Computed values

CaFe2O4-type strontium yttrate, electrons in the conduction band
functional: r2SCAN + spin-orbit coupling
thermoelectric power (TEP) at 300 K with doping of 1e+18 per cubic centimetre: -473 uV/K
thermoelectric power (TEP) at 300 K with doping of 1e+19 per cubic centimetre: -278 uV/K
thermoelectric power (TEP) at 300 K with doping of 1e+20 per cubic centimetre: -111 uV/K
thermoelectric power (TEP) at 300 K with doping of 1e+21 per cubic centimetre: -26 uV/K

KTaB2O6 [Pmn21], holes
functional: r2SCAN + spin-orbit coupling
thermoelectric power (TEP) at 300 K with doping of 1e+18 per cubic centimetre: 716 uV/K
thermoelectric power (TEP) at 300 K with doping of 1e+19 per cubic centimetre: 518 uV/K
thermoelectric power (TEP) at 300 K with doping of 1e+20 per cubic centimetre: 320 uV/K
thermoelectric power (TEP) at 300 K with doping of 1e+21 per cubic centimetre: 128 uV/K

MgIn₂SnAs₄ [I4̄2m], holes
functional: r2SCAN + spin-orbit coupling
remark: The undoped crystal's own electrons and holes change the coefficient by 10 μV/K or more up to 10¹⁸ per cm³ at 600 K and up to 10¹⁹ at 900 K, and the second set's often at heavier doping and lower temperature too. Those values hang on the gap, and on giving electrons and holes the same relaxation time. r2SCAN usually makes a gap too narrow. HSE06 gives these bands a gap of 0.85 eV
thermoelectric power (TEP) at 300 K with doping of 1e+18 per cubic centimetre: 472 uV/K
thermoelectric power (TEP) at 300 K with doping of 1e+19 per cubic centimetre: 279 uV/K
thermoelectric power (TEP) at 300 K with doping of 1e+20 per cubic centimetre: 119 uV/K
thermoelectric power (TEP) at 300 K with doping of 1e+21 per cubic centimetre: 46 uV/K

BiCuMo2O8 [P1], electrons
functional: HSE06 + spin-orbit coupling
thermoelectric power (TEP) at 300 K with doping of 1e+18 per cubic centimetre: -652 uV/K
thermoelectric power (TEP) at 300 K with doping of 1e+19 per cubic centimetre: -454 uV/K
thermoelectric power (TEP) at 300 K with doping of 1e+20 per cubic centimetre: -264 uV/K
thermoelectric power (TEP) at 300 K with doping of 1e+21 per cubic centimetre: -114 uV/K

K2AgSb [Cmcm], holes
functional: r2SCAN + spin-orbit coupling
remark: The undoped crystal's own electrons and holes change the coefficient by 10 μV/K or more up to 10¹⁸ per cm³ at 900 K, and the second set's often at heavier doping and lower temperature too. Those values hang on the gap, and on giving electrons and holes the same relaxation time. r2SCAN usually makes a gap too narrow. HSE06 gives these bands a gap of 1.67 eV
thermoelectric power (TEP) at 300 K with doping of 1e+18 per cubic centimetre: 608 uV/K
thermoelectric power (TEP) at 300 K with doping of 1e+19 per cubic centimetre: 412 uV/K
thermoelectric power (TEP) at 300 K with doping of 1e+20 per cubic centimetre: 236 uV/K
thermoelectric power (TEP) at 300 K with doping of 1e+21 per cubic centimetre: 126 uV/K

HoSF [P4/nmm], holes
functional: HSE06
thermoelectric power (TEP) at 300 K with doping of 1e+18 per cubic centimetre: 570 uV/K
thermoelectric power (TEP) at 300 K with doping of 1e+19 per cubic centimetre: 373 uV/K
thermoelectric power (TEP) at 300 K with doping of 1e+20 per cubic centimetre: 185 uV/K
thermoelectric power (TEP) at 300 K with doping of 1e+21 per cubic centimetre: 38 uV/K

Ba₂CaB₆O₁₂ [R3̄], electrons in the conduction band
functional: HSE06 + spin-orbit coupling
thermoelectric power (TEP) at 300 K with doping of 1e+18 per cubic centimetre: -420 uV/K
thermoelectric power (TEP) at 300 K with doping of 1e+19 per cubic centimetre: -228 uV/K
thermoelectric power (TEP) at 300 K with doping of 1e+20 per cubic centimetre: -77 uV/K

SrInTaO₅ [C2/c], electrons in the conduction band
functional: HSE06 + spin-orbit coupling
thermoelectric power (TEP) at 300 K with doping of 1e+18 per cubic centimetre: -397 uV/K
thermoelectric power (TEP) at 300 K with doping of 1e+19 per cubic centimetre: -207 uV/K
thermoelectric power (TEP) at 300 K with doping of 1e+20 per cubic centimetre: -67 uV/K

In₃AsS₃ [Cm], electrons in the conduction band
functional: HSE06 + spin-orbit coupling
thermoelectric power (TEP) at 300 K with doping of 1e+18 per cubic centimetre: -258 uV/K
thermoelectric power (TEP) at 300 K with doping of 1e+19 per cubic centimetre: -98 uV/K
thermoelectric power (TEP) at 300 K with doping of 1e+20 per cubic centimetre: -26 uV/K

BaTi4O9 [Pmmn], holes
functional: r2SCAN + spin-orbit coupling
remark: The holes are so heavy that they may hop rather than move in bands, which the calculation assumes
thermoelectric power (TEP) at 300 K with doping of 1e+18 per cubic centimetre: 761 uV/K
thermoelectric power (TEP) at 300 K with doping of 1e+19 per cubic centimetre: 562 uV/K
thermoelectric power (TEP) at 300 K with doping of 1e+20 per cubic centimetre: 366 uV/K
thermoelectric power (TEP) at 300 K with doping of 1e+21 per cubic centimetre: 184 uV/K

trigonal barium silicide [P3̄m1], holes
functional: r2SCAN + spin-orbit coupling
remark: The undoped crystal's own electrons and holes change the coefficient by 10 μV/K or more up to 10²¹ per cm³ at 300 K, up to 10²¹ at 600 K and up to 10²¹ at 900 K, and the second set's often at heavier doping and lower temperature too. Those values, of which some even have their sign reversed, hang on the overlap, and on giving electrons and holes the same relaxation time. r2SCAN can close a real gap. HSE06 gives these bands no gap
thermoelectric power (TEP) at 300 K with doping of 1e+18 per cubic centimetre: -1 uV/K
thermoelectric power (TEP) at 300 K with doping of 1e+19 per cubic centimetre: -1 uV/K
thermoelectric power (TEP) at 300 K with doping of 1e+20 per cubic centimetre: -1 uV/K
thermoelectric power (TEP) at 300 K with doping of 1e+21 per cubic centimetre: 0 uV/K

BaZnO2 [Cmcm], holes
functional: HSE06 + spin-orbit coupling
thermoelectric power (TEP) at 300 K with doping of 1e+18 per cubic centimetre: 661 uV/K
thermoelectric power (TEP) at 300 K with doping of 1e+19 per cubic centimetre: 463 uV/K
thermoelectric power (TEP) at 300 K with doping of 1e+20 per cubic centimetre: 266 uV/K
thermoelectric power (TEP) at 300 K with doping of 1e+21 per cubic centimetre: 84 uV/K